We ran Boltzmann equation in PET-MAD, on a structure that the potential relaxed and DFT didn't on Be2GaGeON3 (Pmn2_1) (temperature: 300, grain: 20) and found that its share of the lattice thermal conductivity that is tunnelling between modes at 300 K by the Boltzmann equation in a learned potential is 6.83 %, its share of the heat-carrying phonons' scattering that is by four-phonon collisions at 300 K by the Boltzmann equation in a learned potential is 8.8 %, its free path beyond which half of the heat is carried at 300 K by the Boltzmann equation in a learned potential is 43.2 nm, its lattice thermal conductivity along a at 300 K by the Boltzmann equation in a learned potential is 3.76 W/(m K), its lattice thermal conductivity along b at 300 K by the Boltzmann equation in a learned potential is 4.66 W/(m K) and its lattice thermal conductivity along c at 300 K by the Boltzmann equation in a learned potential is 10.09 W/(m K).

When GaAlP2 (R3m) (temperature: 300, grain: 20) is calculated with Boltzmann equation in PET-MAD, on a structure that the potential relaxed and DFT didn't, the share of the lattice thermal conductivity that is tunnelling between modes at 300 K by the Boltzmann equation in a learned potential is 0.39 %, the share of the heat-carrying phonons' scattering that is by four-phonon collisions at 300 K by the Boltzmann equation in a learned potential is 7.3 %, the free path beyond which half of the heat is carried at 300 K by the Boltzmann equation in a learned potential is 306.3 nm, the lattice thermal conductivity along a at 300 K by the Boltzmann equation in a learned potential is 55.78 W/(m K), the lattice thermal conductivity along b at 300 K by the Boltzmann equation in a learned potential is 55.78 W/(m K) and the lattice thermal conductivity along c at 300 K by the Boltzmann equation in a learned potential is 43.38 W/(m K).

When SrCu2O2 (I4_1/amd) (temperature: 300) is calculated with Boltzmann equation in PET-MAD, on a structure that the potential relaxed and DFT didn't, the share of the lattice thermal conductivity that is tunnelling between modes at 300 K by the Boltzmann equation in a learned potential is 14.72 %, the share of the heat-carrying phonons' scattering that is by four-phonon collisions at 300 K by the Boltzmann equation in a learned potential is 18.5 %, the free path beyond which half of the heat is carried at 300 K by the Boltzmann equation in a learned potential is 6.8 nm, the lattice thermal conductivity along a at 300 K by the Boltzmann equation in a learned potential is 2.20 W/(m K), the lattice thermal conductivity along b at 300 K by the Boltzmann equation in a learned potential is 2.20 W/(m K) and the lattice thermal conductivity along c at 300 K by the Boltzmann equation in a learned potential is 2.36 W/(m K).

We ran Boltzmann equation in PET-OMat, on a structure that the potential relaxed and DFT didn't on KFePtO4 (P2/m) (temperature: 300) and found that its share of the lattice thermal conductivity that is tunnelling between modes at 300 K by the Boltzmann equation in a learned potential is 1.85 %, its share of the heat-carrying phonons' scattering that is by four-phonon collisions at 300 K by the Boltzmann equation in a learned potential is 6.3 %, its free path beyond which half of the heat is carried at 300 K by the Boltzmann equation in a learned potential is 25.6 nm, its lattice thermal conductivity along a at 300 K by the Boltzmann equation in a learned potential is 7.71 W/(m K), its lattice thermal conductivity along b at 300 K by the Boltzmann equation in a learned potential is 16.75 W/(m K) and its lattice thermal conductivity along c at 300 K by the Boltzmann equation in a learned potential is 2.51 W/(m K).

We ran Boltzmann equation in PET-MAD, on a structure that the potential relaxed and DFT didn't on LiZn2GaO4 (I-42m) (temperature: 300) and found that its share of the lattice thermal conductivity that is tunnelling between modes at 300 K by the Boltzmann equation in a learned potential is 0.69 %, its share of the heat-carrying phonons' scattering that is by four-phonon collisions at 300 K by the Boltzmann equation in a learned potential is 7.3 %, its free path beyond which half of the heat is carried at 300 K by the Boltzmann equation in a learned potential is 101.9 nm, its lattice thermal conductivity along a at 300 K by the Boltzmann equation in a learned potential is 22.90 W/(m K), its lattice thermal conductivity along b at 300 K by the Boltzmann equation in a learned potential is 22.90 W/(m K) and its lattice thermal conductivity along c at 300 K by the Boltzmann equation in a learned potential is 25.73 W/(m K).

We ran Boltzmann equation in PET-MAD, on a structure that the potential relaxed and DFT didn't on ZrSnO4 (Pmma) (temperature: 300, grain: 20) and found that its share of the lattice thermal conductivity that is tunnelling between modes at 300 K by the Boltzmann equation in a learned potential is 4.02 %, its share of the heat-carrying phonons' scattering that is by four-phonon collisions at 300 K by the Boltzmann equation in a learned potential is 6.2 %, its free path beyond which half of the heat is carried at 300 K by the Boltzmann equation in a learned potential is 36.6 nm, its lattice thermal conductivity along a at 300 K by the Boltzmann equation in a learned potential is 18.52 W/(m K), its lattice thermal conductivity along b at 300 K by the Boltzmann equation in a learned potential is 24.14 W/(m K) and its lattice thermal conductivity along c at 300 K by the Boltzmann equation in a learned potential is 13.55 W/(m K).

When Ca2Mg2AlON3 (P3m1) (temperature: 300, grain: 20) is calculated with Boltzmann equation in PET-MAD, on a structure that the potential relaxed and DFT didn't, the share of the lattice thermal conductivity that is tunnelling between modes at 300 K by the Boltzmann equation in a learned potential is 2.40 %, the share of the heat-carrying phonons' scattering that is by four-phonon collisions at 300 K by the Boltzmann equation in a learned potential is 5.5 %, the free path beyond which half of the heat is carried at 300 K by the Boltzmann equation in a learned potential is 23.3 nm, the lattice thermal conductivity along a at 300 K by the Boltzmann equation in a learned potential is 15.53 W/(m K), the lattice thermal conductivity along b at 300 K by the Boltzmann equation in a learned potential is 15.53 W/(m K) and the lattice thermal conductivity along c at 300 K by the Boltzmann equation in a learned potential is 7.42 W/(m K).

We ran Boltzmann equation in PET-MAD, on a structure that the potential relaxed and DFT didn't on LiCu2TaSe4 (P-42m) (temperature: 300) and found that its share of the lattice thermal conductivity that is tunnelling between modes at 300 K by the Boltzmann equation in a learned potential is 1.30 %, its share of the heat-carrying phonons' scattering that is by four-phonon collisions at 300 K by the Boltzmann equation in a learned potential is 18.2 %, its free path beyond which half of the heat is carried at 300 K by the Boltzmann equation in a learned potential is 72.5 nm, its lattice thermal conductivity along a at 300 K by the Boltzmann equation in a learned potential is 6.09 W/(m K), its lattice thermal conductivity along b at 300 K by the Boltzmann equation in a learned potential is 6.09 W/(m K) and its lattice thermal conductivity along c at 300 K by the Boltzmann equation in a learned potential is 2.41 W/(m K).

We ran Boltzmann equation in PET-MAD, on a structure that the potential relaxed and DFT didn't on NaBaI2Br (Pnma) (temperature: 300) and found that its share of the lattice thermal conductivity that is tunnelling between modes at 300 K by the Boltzmann equation in a learned potential is 22.00 %, its share of the heat-carrying phonons' scattering that is by four-phonon collisions at 300 K by the Boltzmann equation in a learned potential is 12.0 %, its free path beyond which half of the heat is carried at 300 K by the Boltzmann equation in a learned potential is 9.6 nm, its lattice thermal conductivity along a at 300 K by the Boltzmann equation in a learned potential is 0.58 W/(m K), its lattice thermal conductivity along b at 300 K by the Boltzmann equation in a learned potential is 0.60 W/(m K) and its lattice thermal conductivity along c at 300 K by the Boltzmann equation in a learned potential is 0.48 W/(m K).

When CuTaSe2 (P63mc) (temperature: 300) is calculated with Boltzmann equation in PET-MAD, on a structure that the potential relaxed and DFT didn't, the share of the lattice thermal conductivity that is tunnelling between modes at 300 K by the Boltzmann equation in a learned potential is 2.65 %, the share of the heat-carrying phonons' scattering that is by four-phonon collisions at 300 K by the Boltzmann equation in a learned potential is 11.5 %, the free path beyond which half of the heat is carried at 300 K by the Boltzmann equation in a learned potential is 75.0 nm, the lattice thermal conductivity along a at 300 K by the Boltzmann equation in a learned potential is 4.51 W/(m K), the lattice thermal conductivity along b at 300 K by the Boltzmann equation in a learned potential is 4.51 W/(m K) and the lattice thermal conductivity along c at 300 K by the Boltzmann equation in a learned potential is 2.59 W/(m K).

When ZnSiN2 (I-42d) (temperature: 300, grain: 20) is calculated with Boltzmann equation in PET-MAD, on a structure that the potential relaxed and DFT didn't, the share of the lattice thermal conductivity that is tunnelling between modes at 300 K by the Boltzmann equation in a learned potential is 0.42 %, the share of the heat-carrying phonons' scattering that is by four-phonon collisions at 300 K by the Boltzmann equation in a learned potential is 3.7 %, the free path beyond which half of the heat is carried at 300 K by the Boltzmann equation in a learned potential is 441.6 nm, the lattice thermal conductivity along a at 300 K by the Boltzmann equation in a learned potential is 51.84 W/(m K), the lattice thermal conductivity along b at 300 K by the Boltzmann equation in a learned potential is 51.84 W/(m K) and the lattice thermal conductivity along c at 300 K by the Boltzmann equation in a learned potential is 52.67 W/(m K).

When CdGa2SiP4 (I-4) (temperature: 300) is calculated with Boltzmann equation in PET-MAD, on a structure that the potential relaxed and DFT didn't, the share of the lattice thermal conductivity that is tunnelling between modes at 300 K by the Boltzmann equation in a learned potential is 0.38 %, the share of the heat-carrying phonons' scattering that is by four-phonon collisions at 300 K by the Boltzmann equation in a learned potential is 7.9 %, the free path beyond which half of the heat is carried at 300 K by the Boltzmann equation in a learned potential is 428.6 nm, the lattice thermal conductivity along a at 300 K by the Boltzmann equation in a learned potential is 19.71 W/(m K), the lattice thermal conductivity along b at 300 K by the Boltzmann equation in a learned potential is 19.71 W/(m K) and the lattice thermal conductivity along c at 300 K by the Boltzmann equation in a learned potential is 15.61 W/(m K).

When Be2PdS3 (P4_2/mmc) (temperature: 300) is calculated with Boltzmann equation in PET-MAD, on a structure that the potential relaxed and DFT didn't, the share of the lattice thermal conductivity that is tunnelling between modes at 300 K by the Boltzmann equation in a learned potential is 0.45 %, the share of the heat-carrying phonons' scattering that is by four-phonon collisions at 300 K by the Boltzmann equation in a learned potential is 4.4 %, the free path beyond which half of the heat is carried at 300 K by the Boltzmann equation in a learned potential is 114.4 nm, the lattice thermal conductivity along a at 300 K by the Boltzmann equation in a learned potential is 58.75 W/(m K), the lattice thermal conductivity along b at 300 K by the Boltzmann equation in a learned potential is 58.75 W/(m K) and the lattice thermal conductivity along c at 300 K by the Boltzmann equation in a learned potential is 16.17 W/(m K).

We ran Boltzmann equation in PET-MAD, on a structure that the potential relaxed and DFT didn't on AgGaSi2As4 (I-42m) (temperature: 300, grain: 50) and found that its share of the lattice thermal conductivity that is tunnelling between modes at 300 K by the Boltzmann equation in a learned potential is 1.46 %, its share of the heat-carrying phonons' scattering that is by four-phonon collisions at 300 K by the Boltzmann equation in a learned potential is 13.3 %, its free path beyond which half of the heat is carried at 300 K by the Boltzmann equation in a learned potential is 67.6 nm, its lattice thermal conductivity along a at 300 K by the Boltzmann equation in a learned potential is 7.51 W/(m K), its lattice thermal conductivity along b at 300 K by the Boltzmann equation in a learned potential is 7.51 W/(m K) and its lattice thermal conductivity along c at 300 K by the Boltzmann equation in a learned potential is 5.34 W/(m K).

We ran Boltzmann equation in PET-OMat, on a structure that the potential relaxed and DFT didn't on RbNdTe2 (P6_3/mmc) (temperature: 300) and found that its share of the lattice thermal conductivity that is tunnelling between modes at 300 K by the Boltzmann equation in a learned potential is 4.52 %, its share of the heat-carrying phonons' scattering that is by four-phonon collisions at 300 K by the Boltzmann equation in a learned potential is 13.9 %, its free path beyond which half of the heat is carried at 300 K by the Boltzmann equation in a learned potential is 12.9 nm, its lattice thermal conductivity along a at 300 K by the Boltzmann equation in a learned potential is 1.92 W/(m K), its lattice thermal conductivity along b at 300 K by the Boltzmann equation in a learned potential is 1.92 W/(m K) and its lattice thermal conductivity along c at 300 K by the Boltzmann equation in a learned potential is 0.87 W/(m K).

When NaMgAlAs2 (P3m1) (temperature: 300) is calculated with Boltzmann equation in PET-MAD, on a structure that the potential relaxed and DFT didn't, the share of the lattice thermal conductivity that is tunnelling between modes at 300 K by the Boltzmann equation in a learned potential is 2.21 %, the share of the heat-carrying phonons' scattering that is by four-phonon collisions at 300 K by the Boltzmann equation in a learned potential is 12.1 %, the free path beyond which half of the heat is carried at 300 K by the Boltzmann equation in a learned potential is 18.7 nm, the lattice thermal conductivity along a at 300 K by the Boltzmann equation in a learned potential is 5.09 W/(m K), the lattice thermal conductivity along b at 300 K by the Boltzmann equation in a learned potential is 5.09 W/(m K) and the lattice thermal conductivity along c at 300 K by the Boltzmann equation in a learned potential is 1.09 W/(m K).

We ran Boltzmann equation in PET-OMat, on a structure that the potential relaxed and DFT didn't on Cs2MnO3 (Cmce) (temperature: 300) and found that its share of the lattice thermal conductivity that is tunnelling between modes at 300 K by the Boltzmann equation in a learned potential is 24.59 %, its share of the heat-carrying phonons' scattering that is by four-phonon collisions at 300 K by the Boltzmann equation in a learned potential is 12.3 %, its free path beyond which half of the heat is carried at 300 K by the Boltzmann equation in a learned potential is 3.1 nm, its lattice thermal conductivity along a at 300 K by the Boltzmann equation in a learned potential is 1.02 W/(m K), its lattice thermal conductivity along b at 300 K by the Boltzmann equation in a learned potential is 0.47 W/(m K) and its lattice thermal conductivity along c at 300 K by the Boltzmann equation in a learned potential is 0.49 W/(m K).

When LiIn2PTeS (Imm2) (temperature: 300) is calculated with Boltzmann equation in PET-MAD, on a structure that the potential relaxed and DFT didn't, the share of the lattice thermal conductivity that is tunnelling between modes at 300 K by the Boltzmann equation in a learned potential is 0.45 %, the share of the heat-carrying phonons' scattering that is by four-phonon collisions at 300 K by the Boltzmann equation in a learned potential is 15.5 %, the free path beyond which half of the heat is carried at 300 K by the Boltzmann equation in a learned potential is 124.8 nm, the lattice thermal conductivity along a at 300 K by the Boltzmann equation in a learned potential is 16.48 W/(m K), the lattice thermal conductivity along b at 300 K by the Boltzmann equation in a learned potential is 15.37 W/(m K) and the lattice thermal conductivity along c at 300 K by the Boltzmann equation in a learned potential is 5.09 W/(m K).

We ran Boltzmann equation in PET-MAD, on a structure that the potential relaxed and DFT didn't on K2BaBeI4Br2 (Cmc21) (temperature: 300) and found that its share of the lattice thermal conductivity that is tunnelling between modes at 300 K by the Boltzmann equation in a learned potential is 29.71 %, its share of the heat-carrying phonons' scattering that is by four-phonon collisions at 300 K by the Boltzmann equation in a learned potential is 14.6 %, its free path beyond which half of the heat is carried at 300 K by the Boltzmann equation in a learned potential is 12.8 nm, its lattice thermal conductivity along a at 300 K by the Boltzmann equation in a learned potential is 0.28 W/(m K), its lattice thermal conductivity along b at 300 K by the Boltzmann equation in a learned potential is 0.34 W/(m K) and its lattice thermal conductivity along c at 300 K by the Boltzmann equation in a learned potential is 0.44 W/(m K).

We ran Boltzmann equation in PET-MAD, on a structure that the potential relaxed and DFT didn't on LiGaTe2 (I-42d) (temperature: 300) and found that its share of the lattice thermal conductivity that is tunnelling between modes at 300 K by the Boltzmann equation in a learned potential is 1.14 %, its share of the heat-carrying phonons' scattering that is by four-phonon collisions at 300 K by the Boltzmann equation in a learned potential is 21.6 %, its free path beyond which half of the heat is carried at 300 K by the Boltzmann equation in a learned potential is 124.9 nm, its lattice thermal conductivity along a at 300 K by the Boltzmann equation in a learned potential is 5.48 W/(m K), its lattice thermal conductivity along b at 300 K by the Boltzmann equation in a learned potential is 5.48 W/(m K) and its lattice thermal conductivity along c at 300 K by the Boltzmann equation in a learned potential is 7.52 W/(m K).

When CdGa2SnP4 (I-4) (temperature: 300) is calculated with Boltzmann equation in PET-MAD, on a structure that the potential relaxed and DFT didn't, the share of the lattice thermal conductivity that is tunnelling between modes at 300 K by the Boltzmann equation in a learned potential is 0.23 %, the share of the heat-carrying phonons' scattering that is by four-phonon collisions at 300 K by the Boltzmann equation in a learned potential is 12.6 %, the free path beyond which half of the heat is carried at 300 K by the Boltzmann equation in a learned potential is 371.7 nm, the lattice thermal conductivity along a at 300 K by the Boltzmann equation in a learned potential is 23.94 W/(m K), the lattice thermal conductivity along b at 300 K by the Boltzmann equation in a learned potential is 23.94 W/(m K) and the lattice thermal conductivity along c at 300 K by the Boltzmann equation in a learned potential is 20.92 W/(m K).

When Li2CuAs (F-43m) (temperature: 300) is calculated with Boltzmann equation in PET-MAD, on a structure that the potential relaxed and DFT didn't, the share of the lattice thermal conductivity that is tunnelling between modes at 300 K by the Boltzmann equation in a learned potential is 9.30 %, the share of the heat-carrying phonons' scattering that is by four-phonon collisions at 300 K by the Boltzmann equation in a learned potential is 14.5 %, the free path beyond which half of the heat is carried at 300 K by the Boltzmann equation in a learned potential is 7.9 nm, the lattice thermal conductivity along a at 300 K by the Boltzmann equation in a learned potential is 2.81 W/(m K), the lattice thermal conductivity along b at 300 K by the Boltzmann equation in a learned potential is 2.81 W/(m K) and the lattice thermal conductivity along c at 300 K by the Boltzmann equation in a learned potential is 2.81 W/(m K).

When Mg2MnSiO6 (R3) (temperature: 300) is calculated with Boltzmann equation in PET-OMat, on a structure that the potential relaxed and DFT didn't, the share of the lattice thermal conductivity that is tunnelling between modes at 300 K by the Boltzmann equation in a learned potential is 2.19 %, the share of the heat-carrying phonons' scattering that is by four-phonon collisions at 300 K by the Boltzmann equation in a learned potential is 3.7 %, the free path beyond which half of the heat is carried at 300 K by the Boltzmann equation in a learned potential is 38.8 nm, the lattice thermal conductivity along a at 300 K by the Boltzmann equation in a learned potential is 17.84 W/(m K), the lattice thermal conductivity along b at 300 K by the Boltzmann equation in a learned potential is 17.84 W/(m K) and the lattice thermal conductivity along c at 300 K by the Boltzmann equation in a learned potential is 12.93 W/(m K).

We ran Boltzmann equation in PET-MAD, on a structure that the potential relaxed and DFT didn't on PbMoO4 (P2_1/c) (temperature: 300) and found that its share of the lattice thermal conductivity that is tunnelling between modes at 300 K by the Boltzmann equation in a learned potential is 29.97 %, its share of the heat-carrying phonons' scattering that is by four-phonon collisions at 300 K by the Boltzmann equation in a learned potential is 12.4 %, its free path beyond which half of the heat is carried at 300 K by the Boltzmann equation in a learned potential is 5.4 nm, its lattice thermal conductivity along a at 300 K by the Boltzmann equation in a learned potential is 0.59 W/(m K), its lattice thermal conductivity along b at 300 K by the Boltzmann equation in a learned potential is 1.29 W/(m K) and its lattice thermal conductivity along c at 300 K by the Boltzmann equation in a learned potential is 1.08 W/(m K). When PbMoO4 (I41/a) is measured, the thermal conductivity is 1.5 W/(m K) (same along a and c) and the thermal conductivity is 1.5 W/(m K) (along c).

When Th2P2Te (P-3m1) (temperature: 300, grain: 50) is calculated with Boltzmann equation in PET-MAD, on a structure that the potential relaxed and DFT didn't, the share of the lattice thermal conductivity that is tunnelling between modes at 300 K by the Boltzmann equation in a learned potential is 0.52 %, the share of the heat-carrying phonons' scattering that is by four-phonon collisions at 300 K by the Boltzmann equation in a learned potential is 16.1 %, the free path beyond which half of the heat is carried at 300 K by the Boltzmann equation in a learned potential is 33.0 nm, the lattice thermal conductivity along a at 300 K by the Boltzmann equation in a learned potential is 5.22 W/(m K), the lattice thermal conductivity along b at 300 K by the Boltzmann equation in a learned potential is 5.22 W/(m K) and the lattice thermal conductivity along c at 300 K by the Boltzmann equation in a learned potential is 4.16 W/(m K).

We ran Boltzmann equation in PET-MAD, on a structure that the potential relaxed and DFT didn't on Cd3Sb2O8 (I4_1/a) (temperature: 300) and found that its share of the lattice thermal conductivity that is tunnelling between modes at 300 K by the Boltzmann equation in a learned potential is 35.96 %, its share of the heat-carrying phonons' scattering that is by four-phonon collisions at 300 K by the Boltzmann equation in a learned potential is 12.9 %, its free path beyond which half of the heat is carried at 300 K by the Boltzmann equation in a learned potential is 24.2 nm, its lattice thermal conductivity along a at 300 K by the Boltzmann equation in a learned potential is 1.52 W/(m K), its lattice thermal conductivity along b at 300 K by the Boltzmann equation in a learned potential is 1.52 W/(m K) and its lattice thermal conductivity along c at 300 K by the Boltzmann equation in a learned potential is 1.56 W/(m K).

We ran Boltzmann equation in PET-MAD, on a structure that the potential relaxed and DFT didn't on Mg2Zr7O16 (P-1) (temperature: 300) and found that its share of the lattice thermal conductivity that is tunnelling between modes at 300 K by the Boltzmann equation in a learned potential is 43.93 %, its share of the heat-carrying phonons' scattering that is by four-phonon collisions at 300 K by the Boltzmann equation in a learned potential is 3.3 %, its free path beyond which half of the heat is carried at 300 K by the Boltzmann equation in a learned potential is 15.4 nm, its lattice thermal conductivity along a at 300 K by the Boltzmann equation in a learned potential is 2.56 W/(m K), its lattice thermal conductivity along b at 300 K by the Boltzmann equation in a learned potential is 2.21 W/(m K) and its lattice thermal conductivity along c at 300 K by the Boltzmann equation in a learned potential is 2.12 W/(m K).

When chalcopyrite MgGeSb2 (temperature: 300) is calculated with Boltzmann equation in PET-MAD, on a structure that the potential relaxed and DFT didn't, the share of the lattice thermal conductivity that is tunnelling between modes at 300 K by the Boltzmann equation in a learned potential is 1.20 %, the share of the heat-carrying phonons' scattering that is by four-phonon collisions at 300 K by the Boltzmann equation in a learned potential is 12.7 %, the free path beyond which half of the heat is carried at 300 K by the Boltzmann equation in a learned potential is 181.3 nm, the lattice thermal conductivity along a at 300 K by the Boltzmann equation in a learned potential is 7.03 W/(m K), the lattice thermal conductivity along b at 300 K by the Boltzmann equation in a learned potential is 7.03 W/(m K) and the lattice thermal conductivity along c at 300 K by the Boltzmann equation in a learned potential is 7.19 W/(m K).

When Zn2P2O7 (C2/c) (temperature: 300) is calculated with Boltzmann equation in PET-MAD, on a structure that the potential relaxed and DFT didn't, the share of the lattice thermal conductivity that is tunnelling between modes at 300 K by the Boltzmann equation in a learned potential is 25.00 %, the share of the heat-carrying phonons' scattering that is by four-phonon collisions at 300 K by the Boltzmann equation in a learned potential is 12.0 %, the free path beyond which half of the heat is carried at 300 K by the Boltzmann equation in a learned potential is 29.9 nm, the lattice thermal conductivity along a at 300 K by the Boltzmann equation in a learned potential is 2.13 W/(m K), the lattice thermal conductivity along b at 300 K by the Boltzmann equation in a learned potential is 2.49 W/(m K) and the lattice thermal conductivity along c at 300 K by the Boltzmann equation in a learned potential is 2.82 W/(m K).

We ran Boltzmann equation in PET-MAD, on a structure that the potential relaxed and DFT didn't on vacancy-ordered double perovskite Cs2SnCl6 (temperature: 300) and found that its share of the lattice thermal conductivity that is tunnelling between modes at 300 K by the Boltzmann equation in a learned potential is 20.14 %, its share of the heat-carrying phonons' scattering that is by four-phonon collisions at 300 K by the Boltzmann equation in a learned potential is 26.2 %, its free path beyond which half of the heat is carried at 300 K by the Boltzmann equation in a learned potential is 7.0 nm, its lattice thermal conductivity along a at 300 K by the Boltzmann equation in a learned potential is 0.48 W/(m K), its lattice thermal conductivity along b at 300 K by the Boltzmann equation in a learned potential is 0.48 W/(m K) and its lattice thermal conductivity along c at 300 K by the Boltzmann equation in a learned potential is 0.48 W/(m K).

We ran Boltzmann equation in PET-MAD, on a structure that the potential relaxed and DFT didn't on CuPd3O4 (Pnnm) (temperature: 300) and found that its share of the lattice thermal conductivity that is tunnelling between modes at 300 K by the Boltzmann equation in a learned potential is 0.87 %, its share of the heat-carrying phonons' scattering that is by four-phonon collisions at 300 K by the Boltzmann equation in a learned potential is 7.2 %, its free path beyond which half of the heat is carried at 300 K by the Boltzmann equation in a learned potential is 109.1 nm, its lattice thermal conductivity along a at 300 K by the Boltzmann equation in a learned potential is 32.58 W/(m K), its lattice thermal conductivity along b at 300 K by the Boltzmann equation in a learned potential is 34.43 W/(m K) and its lattice thermal conductivity along c at 300 K by the Boltzmann equation in a learned potential is 38.92 W/(m K).

We ran Boltzmann equation in PET-MAD, on a structure that the potential relaxed and DFT didn't on CsGaSi7Te12 (P1) (temperature: 300) and found that its share of the lattice thermal conductivity that is tunnelling between modes at 300 K by the Boltzmann equation in a learned potential is 39.45 %, its share of the heat-carrying phonons' scattering that is by four-phonon collisions at 300 K by the Boltzmann equation in a learned potential is 16.6 %, its free path beyond which half of the heat is carried at 300 K by the Boltzmann equation in a learned potential is 4.1 nm, its lattice thermal conductivity along a at 300 K by the Boltzmann equation in a learned potential is 0.21 W/(m K), its lattice thermal conductivity along b at 300 K by the Boltzmann equation in a learned potential is 0.21 W/(m K) and its lattice thermal conductivity along c at 300 K by the Boltzmann equation in a learned potential is 0.20 W/(m K).